With PET-OMAD-S (machine-learned potential), we obtain for tetragonal In2PPt8 (P4/mmm) a bulk modulus K of 213 GPa.
With SevenNet-0 (machine-learned potential), we obtain for rhombohedral O6PbSnZr2 (R3m) a bulk modulus K of 102 GPa.